Cd3AsIBr2 [Pm] by r2SCAN+rVV10 → electron mass (along b) 0.15 m_e, electron mass (at 4° from c) 0.18 m_e, electron mass (at 4° from the normal to the bc plane) 0.21 m_e